Crystal & Space group & Case & Functional & Remark & Electron affinity [eV] \\
\hline
rhombohedral Cu2NiMn3O8(01-12) slab & #166 & terminated by half a plane of Cu over Mn2O4, from the bulk band edges & r²SCAN & - & 4.7 \\
rhombohedral BiGaF6(11-20) slab & #148 & terminated by F over 2 F, from the bulk band edges & r²SCAN & - & 3.3 \\
monoclinic CdSnSbP(11-1) slab & #9 & terminated by half a plane of Sb over Cd, from the bulk band edges & HSE & - & 4.5 \\
4M-yttrium fluoroselenide(10-1) slab & - & terminated by Se over Y (out of YSe) and Se, from the bulk band edges & r²SCAN & - & 3.7 \\
orthorhombic distrontium silicide(101) slab & - & terminated by Sr over Si, from the bulk band edges & r²SCAN & - & 2.1 \\
monoclinic Y4Al2O9(011) slab & #14 & terminated by half a plane of O over half a plane of O and Al, from the bulk band edges & HSE & - & 1.2 \\
triclinic Li2Ag4P6O18·2H2O(100) slab & #2 & terminated by AgO2 over H, from the bulk band edges & HSE & - & 2.7 \\
CuPt-ordered Ga0.5Al0.5As(01-18) slab & - & terminated by GaAlAs2 over GaAlAs2, from the bulk band edges & HSE & - & 3.8 \\
orthorhombic CaAgVO4(001) slab & #62 & terminated by half a plane of O over half a plane of O, Ag, V, 2 O, Ca, Ca, 2 O, V, Ag and 2 O, from the bulk band edges & HSE & - & 3.6 \\
monoclinic Na2PdF4(100) slab & #14 & terminated by Na over 2 F, from the bulk band edges & r²SCAN & - & 3.2 \\
tetragonal BaLa2PtO5(100) slab & #127 & terminated by La over 2 O, from the bulk band edges & HSE & The ionisation energy lies outside the usual range, so it may be wrong & -1.7 \\
rhombohedral Li8PtO6(0001) slab & #148 & terminated by 3 Li over 3 O, from the bulk band edges & r²SCAN & - & 0.6 \\
double perovskite Ca2InNbO6(001) slab & - & terminated by 2 O over InNb, from the bulk band edges & HSE & - & 2.2 \\
monoclinic Y2SnTe4(20-1) slab & #12 & terminated by Te over Y, from the bulk band edges & HSE & - & 4.0 \\
Bi2MgO4 & C2/m & (31-2) surface, ending in Bi over O, from the bulk band edges & r²SCAN & - & 2.9 \\
Ba3SrMo4O16 & P1 & (011) surface, ending in 2 O over 2 O and Ba2Mo2, from the bulk band edges & HSE & - & 2.4 \\
cubic ordered Ga0.75Al0.25P(210) slab & #215 & terminated by half a plane of GaAl over 2 P, from the bulk band edges & HSE & - & 3.4 \\
orthorhombic Mn(OH)Cl(101) slab & #62 & terminated by Cl over Cl and H, from the bulk band edges & HSE & - & 2.6 \\
rhombohedral BaTa2O3(PO4)2(11-20) slab & #166 & terminated by half a plane of O over BaTa2O5P2, from the bulk band edges & HSE & - & 3.3 \\
sulvanite-type copper vanadium selenide(111) slab & - & terminated by V over 3 Se, from the bulk band edges & r²SCAN & - & 3.4 \\
monoclinic InSb2S4Cl(20-1) slab & #12 & terminated by Cl (out of Sb2Cl) over In, from the bulk band edges & HSE & - & 4.7 \\
rutile zinc difluoride(100) slab & - & terminated by F over Zn, from the bulk band edges & HSE & - & 4.4 \\
Ti2Pt2GaSb & I-42d & (112) surface, ending in GaSb over 2 Pt, from the bulk band edges & r²SCAN & - & 4.2 \\
tetragonal Ba2MnTaO6(001) slab & #139 & terminated by half a plane of Ba over O, from the bulk band edges & r2SCAN+U & - & 2.6 \\
monoclinic MnO(SO4) & #15 & (11-1) surface, terminated by O over O and O, from the bulk band edges & HSE & - & 7.4 \\
orthorhombic barium tetratitanate(001) slab & #59 & terminated by 2 O over O, from the bulk band edges & r²SCAN & - & 4.3 \\
Ba3SrO4 & Cmmm & (010) surface, ending in BaSrO2 over Ba2O2, from the bulk band edges & r²SCAN & - & 1.0 \\
orthorhombic BiCuSe2(100) slab & #62 & terminated by Se over Se and Bi, from the bulk band edges & r2SCAN+rVV10 & - & 3.9 \\
monoclinic Bi10Mo3O24(100) slab & #5 & terminated by BiO over O, from the bulk band edges & r²SCAN & - & 3.2 \\
Sr5W3O14 & Cc & (001) surface, ending in Sr over Sr and O, from the bulk band edges & r²SCAN & - & 0.7 \\
monoclinic Na2Cu2ZrS4(20-1) slab & #12 & terminated by Cu over Na, from the bulk band edges & r²SCAN & - & 3.9 \\
Rb2WBr6 & C2/m & (20-1) surface, ending in RbBr3 over W, from the bulk band edges & HSE & - & 4.6 \\